DFT results

loss of one H atom from adsorbed NH3 to the Mo(321) surface, leaving NH2* and H*, at a bromine precoverage of 7.2 atoms per nm², supercell area of 1.11 nm²
functional: harmonic transition-state theory on optB88-vdW//rev-vdW-DF2
remark: the same calculation in rev-vdW-DF2 missed its lab check on clean surfaces' barriers; any barrier to entering the layer is left out
log10 of the reactive uptake coefficient at 300 °C, excluding site blocking by the layer: -1.7

Nb 6-mer on clean Si(100) reconstructed p(2×2) with buckled dimers, prior to any reaction with the substrate
functional: r2SCAN+rVV10
remark: this method missed its lab check; an atom lies within the surface; rests on an intact structure that is metastable against reacting with the surface; the program warned about an electronic state; the flat form isn't level
ΔE(upright or heaped − flat-lying): 0.27 eV

a-In-Ga-O (cation ratio In:Ga = 2:1), O atom (bonded to 2 In and 1 Ga; 3.46 Å from the defect) at an O vacancy with one H 2.8 Å away (charge -1; as H on metal; the missing O was bonded to 2 In and 2 Ga; the metals nearest to the vacant site are In at 1.8 Å, Ga at 1.9 Å, In at 2.2 Å, Ga at 2.5 Å and Ga at 3.6 Å)
functional: HSE06 on r2SCAN geometries
remark: such values missed their lab check; a learned potential made the glass; metals trap two of the electrons, and in HSE06 such forms are almost never as stable as charge +1; includes a lasting rearrangement of the glass
NQCC C_Q for ¹⁷O: 5.99 MHz

β-phase Ga2O3 (C2/m) at a doping level of 3.2×10²¹ cm⁻³ (Pb substituting for 8.33% of the Ga atoms), ordered array of neutral impurities, 6 nearest-neighbor O, pure host's r2SCAN lattice, local symmetry Cs, spin-orbit coupling neglected
functional: TASK on r2SCAN geometries
remark: not checked against measurements; its carriers are neither clearly free nor bound
ΔE_VBM (doped minus undoped, host cores aligned): -0.032 eV
unfolded weight at the valence band edge Ev: 80 %
fraction of the valence band edge state on lead: 0.5 %
exchange splitting of the valence band maximum (minority minus majority spin): 0.082 eV

cubic diamond (C), Sn_{C}–C_{i} center, charge -2, Cs symmetry, local vibrational mode: the 2nd highest of 6 found about its light atoms
functional: HSE06 at r2SCAN's lattice
remark: the defect has a further local mode, which wasn't calculated
ω_harm: 1668 cm^-1

reactant complex of the gas-phase silylation Ni(tmeda)Cl2 + SiH2Cl2 → Ni(SiHCl2)(tmeda)Cl + HCl, triplet; tmeda: tetramethylethylenediamine
functional: ωB97X-D3(BJ)
entropy difference ΔS vs. free reactants (298 K, 1 bar): -167.9 J/(mol K)
Ni–Cl distance for the extra bond between the two reactants: 2.94 Å
bond order (Mayer) of the additional Ni···Cl bonding interaction between the reactants: 0.13
Cl–Si distance for the extra bond between the two reactants: 3.08 Å
bond order (Mayer) of the additional Cl···Si bonding interaction between the reactants: 0.13
sum of Hirshfeld atomic charges Σq over the fragment from reactant 1: 0.03 e

amorphous Ga-Zn oxide (Ga:Zn = 2:1), O atom (bonded to 1 Ga and 2 Zn; 3.15 Å from the defect) at an O vacancy holding one H (charge +1; as H on metal; the missing O was bonded to 2 Ga and 1 Zn; nearest metals Ga at 1.7 Å, Zn at 3.0 Å, Ga at 3.0 Å, Ga at 3.2 Å and Ga at 3.5 Å)
functional: HSE06 on r2SCAN geometries
remark: such values missed their lab check; a learned potential made the glass; includes a lasting rearrangement of the glass
NQCC C_Q for ¹⁷O: 5.83 MHz

surface-fluorinated monoclinic HfO2(-111) (F areal density 18.3 nm⁻²), one impact of a neutral 75 eV Ar atom, incident along the normal, aimed at a point 0.1 Å from the middle of the widest gap between the top atoms, on a line that passes 1.73 Å from F 1.0 Å above the top and 1.85 Å from F 0.3 Å above the top, slab at 0 K, depths below the host's highest atom, negative above it
functional: r2SCAN molecular dynamics
remark: one trajectory, not a mean
projectile depth at 0.7 fs: -3.90 Å
projectile depth at 4.1 fs: -3.25 Å
projectile depth at 7.5 fs: -2.60 Å
projectile depth at 11 fs: -1.95 Å
projectile depth at 14.5 fs: -1.31 Å
projectile depth at 19.5 fs: -0.67 Å

4H-SiC, Sc_{Si}–V_{Si} center, both on k sites of Si, spin moment 2 μB in charge state -1 and 3 μB in charge state -2, metastable in charge state -2
functional: r²SCAN
remark: the same atoms are lower as another defect; the spin is unsure; the pair isn't bound at some charges
mass-weighted lattice relaxation ΔQ between the -1 and -2 charge states: 3.69 amu^½ Å
maximum atomic displacement between charge states -1 and -2: 0.64 Å

alpha-quartz SiO2 [P3221, No. 154], C_{Si}–H_{i} center, total magnetic moment 1 μB for q = 0 and 0 μB for q = -1, metastable configuration at q = -1
functional: DD-r2SCAN
remark: it has rearranged away from the named sites; one charge is never the lowest (negative U); such values missed their lab check
E_rel (q = 0, from the q = -1 geometry): 2.15 eV
Huang-Rhys parameter for charge state 0, from the relaxed geometry of charge state -1: 36
effective vibrational energy ħΩ of the charge 0 state along the 0/-1 configuration coordinate: 55 meV
E_rel (q = -1, from the q = 0 geometry): 2.18 eV
Huang-Rhys parameter for charge state -1, from the relaxed geometry of charge state 0: 33
effective vibrational energy ħΩ of the charge -1 state along the 0/-1 configuration coordinate: 61 meV

Ir(cod)Cp adsorbed on Ir(111) precovered with 5.6 NH per nm², 1.61 nm² cell, cod: 1,5-cyclooctadiene
functional: rev-vdW-DF2
remark: the layer has a lower arrangement that the search missed; the search may have missed a lower arrangement of the layer
r_max(Ir–C), adsorbate-internal bonds: 2.30 Å
maximum C–C bond distance in the adsorbate: 1.54 Å

C_Si–F complex near the interface between SiO2 and the polar faces of 4H-SiC, 3.2 Å from the SiO2/4H-SiC(0001) Si-face interface (interface 1), on the 4H-SiC side
functional: HSE
remark: one site in one model; a metastable level; includes a wider rearrangement of the stack; this method missed its lab check
E(+3/+2) − EV in terms of the 4H-SiC valence band edge: 0.71 eV